Crystal, Symmetry, Case, Functional, Remark, Result
orthorhombic As1 Ga2 In2 P3, Amm2, -, PBE0@PBE, -, theoretical band gap 1.8 eV
CdMgS2, P3m1, "(11-20) surface, 8.2 Å film", LDA, doubtful: it includes the strain energy of another functional's geometry, γ_surf 0.6 J m⁻²
trigonal Cd2 S2 Se1 Zn1 (11-20) surface, P3m1, t_film = 4.1 Å, HSE06@PBE, -, valence band maximum below the vacuum level 6.6 eV
orthorhombic C1 N5 Nb8, C222, -, PET-OMAD-S (machine-learned potential), -, G_VRH 136.9 GPa; Hill Young's modulus EH 350.4 GPa; ω_max(Γ) of the simulation cell 693.6 cm-1; mixing energy relative to Nb4N3 and Nb4C3 in the I4/mmm structure -4.324 meV per atom; Voigt-Reuss-Hill Poisson ratio ν_VRH 0.280; longitudinal acoustic velocity (polycrystalline average) 7.343 km/s
SrPbBr2I2, C2/m, "sheet, 1 layer", PBE+D3(BJ), -, mean nearest-neighbour (NN) spacing 3.118 Å; vertical distance between the top and bottom atoms 3.863 Å; unit-cell parameter a 4.564 Å; cell length b 7.865 Å
tetragonal As2 Ba1 Co1 Fe1, I-4m2, "Mo_Fe center, sublattice concentration 1/5", MACE-MPA-0 (machine-learned potential), -, ΔE_sub 0.4 eV
TaSiC2, R3m, "Al substituting for Si, 1 in 7", PBE, -, unit-cell parameter a 3.241 Å; unit-cell parameter c 16.59 Å; mean distance between the dopant and its 4 nearest neighbours 2.067 Å; volumetric strain based on volume per atom 1.039 %
rhombohedral Cd1 Cl2, R-3m, "free-standing 2D crystal, layer number N = 1", LDA, -, orientationally averaged effective hole mass (harmonic average) 1.004 m_e